DFT results

r2SCAN+U shifted to the HSE06 gap predicts that Ca₂V(HPO₄)₂(PO₄)·H₂O [C2/c] has an absorption threshold for vertical transitions at α = 1 μm⁻¹ of 3.39 eV, a calculated absorption onset energy minus bandgap of 0.03 eV, an absorption threshold for vertical transitions at α = 10 μm⁻¹ of 6.76 eV, a direct-transition absorption coefficient α(589 nm) of 0.00 per μm and an ideal solar cell efficiency for a 0.5 μm thick absorber with direct absorption only of 0.9 %.
r2SCAN gives ScNbSnC [P63mc] a real part ε1 of the complex permittivity for 633 nm light of 7.3 and an Im(ε) at 633 nm of 21.
r2SCAN predicts that HfPd₆Cu₅ [Cmmm] has an ε2^inter(0.5 eV) of 55, an ε2^inter(0.75 eV) of 35, an ε2^inter(1 eV) of 24, an ε2^inter(1.25 eV) of 28, an ε2^inter(1.5 eV) of 26 and an ε2^inter(2 eV) of 24.
r2SCAN predicts that PmTbS₃ [Pnma] has an effective mass of electrons along the crystallographic b axis of 0.38 m₀, an electron effective mass along c of 0.39 m₀ and an electron m* (∥ a) of 0.43 m₀.
HSE06 predicts that C₁₁H₁₆O₃ [C222₁] has a calculated band gap Eg of 7.66 eV.
HSE06 predicts that Ba2SrSnO [Imma] has a calculated band gap Eg of 0.00 eV.
r2SCAN predicts that Cs₃Ac(AsO₄)₂ [P3̄m1] has a me* (∥ ab) of 0.43 m₀ and an electron effective mass along c of 0.41 m₀.
r2SCAN gives Y5Sc [P-62m] an ε2^inter(0.5 eV) of 25, an ε2^inter(0.75 eV) of 29, an ε2^inter(1 eV) of 28, an ε2^inter(1.25 eV) of 24, an ε2^inter(1.5 eV) of 21 and an ε2^inter(2 eV) of 20.
r2SCAN gives Mg₅Ga₂Bi [I4/mcm] an occupation n_6p per Bi atom of 4.6 and an occupied Bi 6p band center relative to the Fermi level of -3.13 eV.
r2SCAN+rVV10 predicts that CH3O3PPb [R-3] has a density of states effective mass for electrons of 2.1 m₀, an effective density of states in the conduction band at room temperature of 7.9e+19 cm^-3, a splitting between the lowest and second-lowest conduction bands of 0.36 eV, an effective mass of a hole (m*h) of 2.2 m₀, a density of states effective mass of holes of 2.1 m₀ and an effective density of states for holes at room temperature of 7.8e+19 cm^-3.
r2SCAN gives CsCrO3Cl [Pnma] an E_hull of 0.0 meV per atom, an atomisation energy per atom of 4.24 eV atom⁻¹ and a ρ of 3.41 g/cc.
r2SCAN gives La₄Ni₂Ru [I4̄2d] a ρ × λ (worst axis) of 90.6 ×10⁻¹⁶ Ω m².
r2SCAN predicts that MnRhAs2 [P-3m1] has an occupation n_3d per Mn atom of 5.5, an occupied Mn 3d band center relative to the Fermi level of -3.48 eV, an occupation n_4d per Rh atom of 8.3, an occupied Rh 4d band center relative to the Fermi level of -3.20 eV, an occupation n_4s per As atom of 1.7 and an occupied As 4s band center relative to the Fermi level of -11.62 eV.
r2SCAN predicts that Pb₂PdO₆ [Pnnm] has a density of states effective mass for electrons of 0.38 m₀, an effective density of states in the conduction band at room temperature of 5.8e+18 cm^-3, a splitting between the lowest and second-lowest conduction bands of 1.58 eV, an effective mass of a hole (m*h) of 3.1 m₀, a density of states effective mass of holes of 6.0 m₀ and an effective density of states for holes at room temperature of 3.7e+20 cm^-3.
r2SCAN+U+rVV10 gives Sr2MnO3Br [P4/nmm] an ε2^inter(3 eV) of 0.33 and an ε2^inter(5 eV) of 2.1.
r2SCAN gives MgTi4S8 [C2/m] a titanium 3d density of states at the Fermi energy per eV per titanium atom of 1.25 and a sulfur 3p density of states at the Fermi energy per eV per sulfur atom of 0.11.
r2SCAN+U predicts that Fe₅Nb(PO₄)₆ [P1] has an energy separation to the next valence band of the same spin of 1.20 eV and a magnitude of the VBM offset between spin channels of 0.45 eV.
r2SCAN predicts that CdInF₅ [C2/c] has an enthalpy of formation of -2.62 eV atom⁻¹.
r2SCAN+rVV10 gives CsNaSe [P4/nmm] a shear modulus G of 10.2 GPa, a Young's modulus of 26.4 GPa, a Poisson ratio of 0.30, a ρ of 3.96 g/cc, a bulk modulus of 21.5 GPa and a universal anisotropy factor AU of 0.65.
r2SCAN predicts that Ca₂InSn [P2₁/m] has a real part ε1 of the complex permittivity for 633 nm light of 5.8 and an Im(ε) at 633 nm of 21.
r2SCAN shifted to the HSE06 gap gives K3Lu(PO4)2 [P21/m] a RI at 589 nm (vibration direction 9° from a) of 1.63, a refractive index nb at 589 nm of 1.63 and a principal refractive index at 589 nm (axis nearly normal to the ab plane) of 1.64.
r2SCAN+U predicts that SrVSiO₅ [C2/c] has an elastic stiffness C46 of 12.0 GPa.
r2SCAN+rVV10 predicts that DyBiBr₆ [C2] has a main component Vzz of the EFG tensor at Bi of -0.31 ×10²¹ V/m², a Bi quadrupolar asymmetry parameter ηQ of 0.71, a Bi quadrupolar coupling constant CQ (absolute value) of 3.13 MHz and a max. NQR freq. (Bi) of 0.499 MHz.
r2SCAN+rVV10 gives LaPoBr [Pnma] a calculated direct band gap of 0.86 eV and a calculated fundamental gap including spin–orbit effects of 0.32 eV.
r2SCAN+rVV10 predicts that BiHgI [C2/m] has a mean Bi Bader volume of 35.7 Å3, a mean Hg Bader volume of 29.1 Å3 and a mean I Bader volume of 42.6 Å3.
HSE06 predicts that LiFe(CO₃)(SO₄) [P2₁] has a calculated band gap Eg of 3.33 eV.
Measurements on Au2Bi (Fd-3m) find a density of 15.46 g/cm³ (maldonite). r2SCAN predicts that maldonite (Au₂Bi) has a shear modulus G of 23.0 GPa, a Young's modulus of 64.5 GPa, a Poisson ratio of 0.40, a ρ of 15.5 g/cc, a bulk modulus of 111 GPa and a universal anisotropy factor AU of 0.08.
r2SCAN gives HoIrSi₃ [I4mm] a shear modulus G of 64.5 GPa, a Young's modulus of 168 GPa, a Poisson ratio of 0.30, a ρ of 8.69 g/cc, a bulk modulus of 140 GPa and a universal anisotropy factor AU of 0.07.
r2SCAN gives Ta2MoCo [P4/mmm] a Mo quadrupolar coupling constant CQ (absolute value) of 2.40 MHz, a max. NQR freq. (Mo) of 0.721 MHz, a main component Vzz of the EFG tensor at Co of -3.11 ×10²¹ V/m², a Co quadrupolar asymmetry parameter ηQ of 0.00, a Co quadrupolar coupling constant CQ (absolute value) of 31.6 MHz and a max. NQR freq. (Co) of 6.77 MHz.
r2SCAN predicts that K₅PaF₉ [Cmc2₁] has a protactinium site moment of 0.81 Bohr magnetons.
r2SCAN gives VRh₆Pt [P4/mmm] a Rh–Rh nearest-neighbor distance of 2.63 angstrom, a V–Rh nearest-neighbor distance of 2.65 angstrom and a Rh–Pt nearest-neighbor distance of 2.70 angstrom.
r2SCAN gives Li₄Ta₃NbO₁₂ [R3] a mean Bader charge on lithium atoms of 0.91 e, a mean Bader charge on tantalum atoms of 3.03 e, a mean Bader charge on niobium atoms of 2.90 e and a mean Bader charge on oxygen atoms of -1.30 e.